Formula & Space group & Case & Theory & Remark & Result & experiment \\
\hline
Y3C(010) surface & Immm & slab thickness = 9.9 Å & GGA-PBEsol & - & work function 2.78 eV & - \\
Mo2WS5Te & P3m1 & arsenic on the tellurium site, 1 of 7 replaced & vdW-DF2 & doubtful: the moment doesn't fit the electron count, so bands are partly filled on this k-mesh & net spin moment of the cell 0.566 μB; largest spin moment on one atom 0.038 μB & - \\
TaMoSe3Te & - & Ga substituting for Mo (next to 3 Se and 3 Te) in a sheet, 1 in 6 & r2SCAN+rVV10 & doubtful & work function 5.21 eV & - \\
InCdSbSe & R3m & zinc on the cadmium site, 1 of 7 replaced & r²SCAN & - & calculated gap between filled and empty levels 0.089 eV & - \\
Ga3Fe & P42/mnm & - & GGA-PBEsol & - & density 7.146 g/cm³; mean distance to the nearest neighbour 2.349 Å; lattice constant a 6.175 Å; lattice constant c 6.460 Å; mean distance from Fe to its 9 nearest neighbours 2.439 Å & a = 6.263, c = 6.556 Å (tP16) \\
ordered LiBa0.5Sr0.5Sb(11-20) surface & P-3m1 & slab thickness = 4.8 Å & HISS & doubtful: it includes the strain energy of another functional's geometry & surface energy 0.57 J/m² & - \\
GaPdRuZr & I-4m2 & neutral ruthenium vacancy, supercell size: 32 atoms & DFT-LDA & - & density of states within about 0.4 eV of the Fermi level 0.424 states/eV per atom & - \\
Cu2Ag7(100) surface & P-1 & slab thickness = 9.6 Å & GGA-PBEsol & doubtful: a label or description may not fit the structure that was computed & surface energy 1.29 J/m² & - \\
Nb3LiO8 & P21/m & cadmium on the lithium site, 1 of 4 replaced & DFT-LDA & doubtful: it includes the strain energy of another functional's geometry & substitution energy 3.22 eV & - \\
In2Te5 & C2/m & sheet, 1 layer & r2SCAN+D3(BJ)-ATM & - & formation energy -0.23 eV per atom & - \\
TaZr2HfSe8 & C2/m & neutral selenium vacancy (site 2 of 4), 24-atom supercell, elemental reference states & rVV10 & - & formation energy 3.34 eV & - \\
ordered Mg0.25Cd0.5Zn0.25Se(11-20) surface & P3m1 & slab thickness = 10.5 Å & HSE & - & calculated band gap 2.64 eV & - \\
AgPt6Zr & P4/mmm & zinc on the platinum site (next to 4 Ag and 8 Pt), doped with 4.17% zinc & r2SCAN+SOC & - & density of states within about 0.4 eV of the Fermi level 0.685 states/eV per atom & - \\
Cd2ZnS2Te & Cm & - & BEEF-vdW & doubtful: it includes the strain energy of another functional's geometry & formation energy -0.60 eV per atom & - \\
PdEuGe3(100) surface & I4mm & slab thickness = 6.6 Å & r²SCAN & - & net magnetic moment 1.42 μB per atom & - \\
InAu2AgSb2 & P-4m2 & lithium on the silver site, 1 of 4 replaced & HSE & - & density of states within about 0.4 eV of the Fermi level 0.284 states/eV per atom & - \\